Simulation summary

HfPtPd$_2$ intermetallic (I4/mmm), (100)-oriented surface, 5.9-Å-thick slab by HSE (remark: doubtful: it includes the strain energy of another functional's geometry) -> surface energy 2.04 J m⁻²
cadmium mercury telluride (Cd$_5$HgTe$_6$) (C2), (100)-oriented surface, 13.8-Å-thick slab by GGA-PBEsol -> CBM depth below vacuum 4.13 eV
lithium scandium iodide (LiScI$_4$) (C2/m), two-dimensional structure, 4 ML by sX-LDA -> CBM depth below vacuum 4.45 eV
Al7P6As (R3m), neutral P vacancy (site 5 of 6), 56-atom cell by HSE -> calculated energy gap between occupied and unoccupied states 0.000 eV
La$_3$Co intermetallic (Pnma), (001)-oriented surface, 16.2-Å-thick slab by vdW-DF2 -> DOS within ~0.2 eV of E$_F$ 1.262 states/eV per atom
Mn$_4$FeNi$_5$ intermetallic (C2/m) by GGA-PBEsol -> DOS within ~0.4 eV of E$_F$ 0.996 states/eV per atom, DOS spin polarization near E$_F$ -54.92 %, maximum site-projected spin moment 3.381 μ_B
gold indium antimonide (Au$_4$In$_3$Sb) (I4/mmm), neutral vacancy on the gold sublattice (V$_{Au}$) (next to 5 In and 1 Sb), supercell size: 32 atoms by r²SCAN (remark: doubtful) -> DOS within ~0.4 eV of E$_F$ 0.332 states/eV per atom
LaYNiCu intermetallic (Amm2), neutral nickel-on-copper antisite (Ni$_{Cu}$), vs. pure elements, 24 atoms/cell by MACE-MPA-0 (machine-learned potential) -> formation enthalpy -0.38 eV
MgB$_2$C$_2$ (Pnnm), neutral carbon self-interstitial (C$_{i}$), supercell size: 60 atoms by r²SCAN+rVV10 -> total magnetization of the cell 2 μ_B, maximum site-projected spin moment 0.244 μ_B
Zr$_2$Zn$_2$GaAl intermetallic (P-6m2), (11-20)-oriented surface, 4.3-Å-thick slab by PET-MAD-S 1.6 (machine-learned potential) -> surface energy 1.59 J m⁻²
YAsTe (P4/nmm), neutral Y vacancy, 48-atom cell, from the pure elements by r²SCAN (remark: doubtful: the cells may differ in a second way, such as a distortion that only some of them made, so their differences needn't come from the stated change) -> formation enthalpy 5.67 eV
Ni2InTe (Pbcm), (100) surface, 7.9 Å film by HSE12 (remark: doubtful) -> DOS within ~0.2 eV of E$_F$ 0.381 states/eV per atom
platinum aluminum germanide (PtAl$_4$Ge) (P4/mmm), (101)-oriented surface, 10.3-Å-thick slab by BLYP -> DOS within ~0.2 eV of E$_F$ 0.197 states/eV per atom
neptunium palladium silicide (NpPd$_2$Si$_2$) (I4/mmm), (100)-oriented surface, 4.0-Å-thick slab by GGA-PBEsol (remark: not the ground state) -> mean nearest-neighbour distance 2.486 Å, vertical distance between the film's topmost and bottommost nuclei 2.247 Å, minimum nearest-neighbour distance 2.377 Å
La2O3 (R-3c), (0001) surface, 10.3 Å film by MGGAC -> E$_{vac}$ − E$_{VBM}$ 3.03 eV
Sr$_{14}$CaMg intermetallic (P4/mmm), neutral hydrogen interstitial defect (H$_{i}$), supercell size: 32 atoms by r²SCAN -> maximum change in position of a host atom 0.175 Å
Sn$_6$Ge$_9$Si (Cm), neutral tin self-interstitial (Sn$_{i}$), vs. pure elements, 32 atoms/cell by r²SCAN -> formation enthalpy 2.23 eV
copper zinc fluoride (CuZnF$_5$) (C2/c), substitutional oxygen impurity at the fluorine site (O$_{F}$) (site 1 of 3), substituted fraction x = 1/20 by GGA-PBEsol (remark: not the ground state; doubtful) -> ΔE$_{sub}$ 2.55 eV
tantalum vanadium tin sulfide (TaV$_2$SnS$_8$) (P2/m), substitutional indium impurity at the vanadium site (In$_{V}$) (site 2 of 2), substituted fraction x = 1/4 by LDA -> DOS within ~0.4 eV of E$_F$ 0.465 states/eV per atom, DOS spin polarization near E$_F$ 53.15 %, total magnetization of the cell 3.34 μ_B, maximum site-projected spin moment 1.382 μ_B
L12 Pt$_3$Ti, substitutional tin impurity at the titanium site (Sn$_{Ti}$), Sn doping level: 25% by r²SCAN -> DOS within ~0.4 eV of E$_F$ 0.447 states/eV per atom
Ag$_7$Al intermetallic (I4/mmm), (100)-oriented surface, 6.1-Å-thick slab by HSEsol -> electron work function 4.29 eV
BaNiGe2 (R-3m), (11-20) surface, 14.2 Å film by GGA-PBEsol -> surface energy 0.84 J m⁻²
ZrTi2SnSe8, neutral Se vacancy (next to 1 Sn and 2 Ti) in a sheet, 24-atom cell by LDA (remark: doubtful) -> CBM depth below vacuum 5.58 eV
β-ruthenium tetraphosphide by r²SCAN+rVV10 -> onset of the high-absorption region (α ≥ 10/μm) 1.966 eV, optical reflectance for 589 nm light 43.77 %, n(589 nm) 4.803, extinction coefficient at 589 nm 0.701, n(193 nm) 2.088, extinction coefficient at 193 nm 2.965